Formula & Space group & Case & Functional & Remark & Result \\
\hline
MgO & Fm-3m & Ga on Mg's site next to Sc on Mg's site, charge -1, spin 1/2, about C2v symmetry, nucleus: O with 4 Mg at 1.89 to 2.14 Å and 1 Sc at 2.15 Å, 2.15 Å from the atom with the most spin, mean of 2 alike & HSE06 & - & isotropic ¹⁷O HFCC -2.84 MHz; axial component of the ¹⁷O hyperfine tensor, (A∥ − A_iso)/2 -3.16 MHz; ¹⁷O NQCC 1.98 MHz; electric field gradient asymmetry parameter 0.54; net spin within the atom's Voronoi cell 0.032 electrons; p-orbital spin population in the atom's PAW sphere 0.014 electrons \\
amorphous InGaZnO4 (cooled at 3 K/ps) & - & Zn atom (bonded to 5 O and 1 H; to 4 O without the defect; 2.05 Å from the defect) at an O vacancy holding two H (charge 0; as two H on metals; the missing O was bonded to 2 In and 2 Zn; nearest metals In at 2.0 Å, Zn at 2.0 Å, Zn at 2.2 Å, In at 2.7 Å and Ga at 3.3 Å) & HSE06 on r²SCAN geometries & such values missed their lab check; a learned potential made the glass & nuclear quadrupole coupling constant C_Q of ⁶⁷Zn 26.9 MHz \\
monoclinic HfO2 & P21/c & Al on Hf's site next to Y on Hf's site, charge -2, atom: Y with 7 O at 2.16 to 2.42 Å, part of the defect & r²SCAN ΔSCF & such values missed their lab check, which had only other elements & Y 3d core-level shift with respect to Y_Hf in the -1 charge state 0.06 eV; initial-state Y 3d binding-energy shift with respect to the Y_Hf defect with charge -1 0.07 eV; final-state relaxation contribution to the Y 3d BE shift (reference: Y on the Hf sublattice at charge -1) -0.01 eV \\
non-crystalline In–Ga–Zn oxide with [In]:[Ga]:[Zn] = 3:1:1 & - & 12 O atoms (those within 4 Å of the defect) at an O vacancy (charge +2; the missing O was bonded to 2 In and 1 Ga; nearest metals Ga at 1.8 Å, In at 2.0 Å, In at 2.5 Å, In at 3.4 Å and Zn at 3.5 Å) & r2SCAN & not checked against measurements; a learned potential made the glass; includes a lasting rearrangement of the glass; without the cell's charged background, about 0.2 eV higher per unit of positive charge & average initial-state O 1s core-level binding energy shift relative to the same atoms in the defect-free structure 0.37 eV \\
α-cristobalite SiO₂(101) surface with 4.9 single silanol groups per nm² & - & band of the O-H stretch of weakly hydrogen-bonded OH bonded to Si (one mode per cell) at the reacting site before the step O-SiMe3* + GaMe3 → O-GaMe2* + SiMe4 (earlier: SiMe3(NMe2) binds at O-H and loses NMe2 as HNMe2), cell area 1.6 nm² & rev-vdW-DF2 & - & average interatomic distance in the bonds that stretch 0.976 Å \\
oxidation of the Si-Si bond in the SiH₃-SiH₃ cluster (a model for silicon) by the HO₂⁻ anion in aqueous medium & - & 1 further explicit water, etchant at 1 mol/L, multistep oxidation & ωB97M-V/C-PCM//B3LYP-D4 & this method missed its lab check; in ωB97M-V/SMD it lies below a neighboring minimum, so is no barrier from that side; with so few waters the separated reactants lie too high, so the etchant seems too reactive & free energy of the Si–O bond-forming transition state TS1 relative to the isolated reactants at 25 °C 16.1 kJ/mol \\
non-crystalline In–Ga–Zn oxide with [In]:[Ga]:[Zn] = 1:1:2 & - & Ga atom (bonded to 5 O at 1.83 to 2.29 Å), defect-free, melt-quenched sample 8 & r2SCAN & such values missed their lab check; a learned potential made the glass & NQCC C_Q for Ga-71 17.2 MHz; quadrupolar asymmetry parameter η_Q 0.66 \\
adsorption system SiHOC(CF₃)(CHC(CF₃)(O)) on iridium (100) & - & - & RPBE//rev-vdW-DF2 & the same calculation in rev-vdW-DF2 missed its lab check & E_f vs. H₂O(g), CH₄(g), SiH₄(g), HF(g) and H₂(g) 9.43 eV \\
α-Al₂O₃ & R-3c, rhombohedral & complex of magnesium on the aluminum site and zinc on the aluminum site (MgAl–ZnAl), most stable geometry for each charge state & r2SCAN & not checked against measurements & Ω_rel at q = 0 8.1 Å3 \\
Cu segregated to the Σ11 (113)[1-10] symmetric tilt GB in face-centred cubic Al & - & solute coverage 1.08 atoms/nm² & r2SCAN & this method missed its lab check & min. E_seg, E(most stable segregation site) − E(most stable site in bulk Al) -0.05 eV \\
Al–EtCp bond-breaking step Al(CH₃CH(CH₂)CH₃)2(EtCp)* → Al(CH₃CH(CH₂)CH₃)2* + EtCp* on Al/Ru-terminated RuAl(110) & - & - & rev-vdW-DF2 & - & stretched Al-C bond length in the TS geometry (bond breaking) 2.75 Å; imaginary frequency of the transition state (magnitude, rigid slab) 105 cm-1; transition-state net Bader charge of the adsorbate -0.16 e; ZPE correction to E_a,fwd 0.02 eV \\
SnS₂/In₂Te₃ heterobilayer with polar α-In₂Se₃-type In₂Te₃ & - & (2×2)/(√3×√3)R30° supercell, polar layer strained to match, polarization pointing away from SnS₂ on its octahedral side & rev-vdW-DF2 with spin-orbit coupling & not checked against measurements; rough, as the gap is nearly or fully closed & E_VBM − E_vac,above at Γ in the folded supercell BZ -5.518 eV; layer 1 contribution to the VBM (layers counted from the bottom) 2 %; layer 2 contribution to the VBM (layers counted from the bottom) 98 %; conduction band minimum at the supercell Γ point relative to the vacuum level above -5.511 eV; projected weight of the lowest-energy conduction band state on layer 1 from the bottom 99 %; projected weight of the lowest-energy conduction band state on layer 2 from the bottom 1 % \\